| Compound | Symmetry | System | Theory | Remark | Result |
|---|---|---|---|---|---|
| chalcopyrite CuInTe2 | - | -2% uniaxial strain along [100] | r2SCAN | - | energy relative to the unstrained structure 1.387 meV atom⁻¹; uniaxial normal stress (compression negative) -0.718 GPa |
| HfPd5Al | P4/mmm | - | PBEsol | - | wavenumber of the lowest-lying optical phonon at the Brillouin zone centre (negative if imaginary) 108.7 1/cm; phonon resistivity ρph perpendicular to c at T = 300 K 5.708 uOhm cm; phonon-limited resistivity along the c axis at 300 K 8.122 uOhm cm; electron-phonon coupling constant λ 0.091; electronic mean free path ℓ at 300 K 37.41 nm |
| ordered Ag2LiIn0.5Ga0.5 | Cmmm, no. 65 | on the lattice of Ag4Zn2InGa | PBEsol | without LO-TO splitting | ω_max(Γ) 354 1/cm |
| PbHgSSe | P3m1 | - | r2SCAN | - | formation enthalpy -0.44 eV per atom |
| ordered Ti0.5Zr0.5TaSi | I4mm, no. 107 | - | PET-OMAD-S (machine-learned potential) | - | wavenumber of the lowest-lying optical phonon at the Brillouin zone centre (negative if imaginary) 133.8 1/cm |
| C2H6Zn | P2_1/c, no. 14 | at 1.5 GPa | DSH | - | calculated band gap 6.89 eV |
| CoN | F-43m | - | HISS | - | average volume per atom 9.1 A^3/atom |
| Ti3Ni2Ga | P4/mmm, no. 123 | - | vdW-DF-cx | - | calculated band gap 0.00 eV |
| CaCdCu4O6 | Pmm2, no. 25 | -1.5% biaxial strain in the (100) plane | PBEsol | - | wavenumber of the lowest-lying optical phonon at the Brillouin zone centre (negative if imaginary) 80.15 1/cm |
| WV2C2 | R-3m | - | r2SCAN | - | average volume per atom 10.7 A^3/atom |
| LiMgAu2 | Cmmm | - | PBEsol | doubtful: it relaxed to a cell whose proportions differ from the given one's by over 8% | average volume per atom 15.8 A^3/atom |
| VRuCoSi3 | R3m, no. 160 | - | HSE06 | - | wavenumber of the lowest-lying optical phonon at the Brillouin zone centre (negative if imaginary) 165.5 1/cm |
| CH3Cl | Cmc2_1, no. 36 | - | PBEsol+D3(BJ) | without LO-TO splitting | ω_max(Γ) 3087 1/cm |
| RbLi2ScAs2 | P-3m1, no. 164 | - | SG4 | - | θD from elastic constants 300.5 K |
| Hf3TiRh2 | P4mm | - | HSE06 | - | elastic tensor component C33 212.8 GPa; elastic tensor component C44 84.54 GPa; Poisson's ratio (Hill) 0.303; speed of sound (longitudinal, polycrystalline) 4.571 km s⁻¹; polycrystalline transverse sound velocity 2.429 km s⁻¹; θD from elastic constants 309.6 K |
| CsRbSn2O3 | R-3m | -0.8% biaxial strain in the (10-10) plane | HSE06 | - | wavenumber of the lowest-lying optical phonon at the Brillouin zone centre (negative if imaginary) 46.04 1/cm |
| ordered In0.125Sc0.125Al0.75N | P3m1, no. 156 | - | PBEsol | - | average volume per atom 11.5 A^3/atom |
| Rb2Li2Cd2SeS3 | C2 | - | r2SCAN | - | ρ 3.868 g/cm³; mean nearest-neighbour distance 2.761 Å; cell length a 5.987 Å; unit-cell edge length b 14.01 Å; unit-cell parameter c 5.988 Å; β angle of the conventional unit cell 90.23 degrees |
| Mg2LaS3 | P-3m1, no. 164 | - | PBEsol | without LO-TO splitting | ω_max(Γ) 360 1/cm |
| Cd2Zn2Se3Te | Pm | +4.5% shear strain between [001] and [010] | M08-HX | - | calculated smallest valence-to-conduction band gap at the same k-point 4.114 eV |
| CaB2SiO6 | R-3, no. 148 | - | LDA | - | electron band mass 1.70 m_e |
| AgZnHgI5 | P1, no. 1 | - | r²SCAN+D3(BJ)-ATM | doubtful: it includes the strain energy of another functional's geometry | formation enthalpy -0.64 eV per atom |
| Y2IrAuC | P4/mmm | - | MS0 | - | formation enthalpy -0.73 eV per atom |
| KRb3Sr4Bi3As | I4mm | - | r²SCAN+SOC | - | electron band mass 0.19 m_e |
| Ca6AgAuGa4 | I4/mmm, no. 139 | - | r2SCAN | - | DOS within ~0.4 eV of EF 0.478 states/eV per atom |
| MnRh2In | R-3m | - | r²SCAN+rVV10 | - | net magnetic moment μ 0.00 μ_B/atom |
| MnPt5 | P2/m, no. 10 | - | r2SCAN | - | calculated band gap 0.00 eV |
| La2SnSi3Sb2 | Fmmm | - | r2SCAN | - | formation enthalpy -0.28 eV per atom |
| Ba2CaCl6 | P-62m, no. 189 | on the lattice of Ba2SrCl6 | PBE0-1/3+SOC | - | calculated band gap 6.97 eV |
| BeZn2CdSe4 | P-42m | - | PBEsol | - | average volume per atom 22.2 A^3/atom |
| RuNiCuAl3 | P4mm, no. 99 | - | r2SCAN | - | DOS within ~0.2 eV of EF 0.367 states/eV per atom |
| Cs3AgBr2 | I4/mmm, no. 139 | - | MACE-MPA-0 (machine-learned potential) | - | B0 6 GPa |